Calculated properties

SiO2(101) (α-cristobalite, 4.9 single silanols/nm²), band of the O-H stretch of weakly hydrogen-bonded OH bonded to Hf and Si (one mode per cell) at the reacting site after the step Ga-O-H* + HfCl4 → Ga-O-HfCl3* + HCl (earlier: GaMe3 binds at O-H and loses Me as CH4, then H2O replaces the grafted group's Me with OH, releasing CH4 (twice)), 1.6 nm² cell / r2SCAN+rVV10 (remark: not checked against measurements; the product may have lower forms) / infrared intensity per cell for polarization perpendicular to the surface 16 km/mol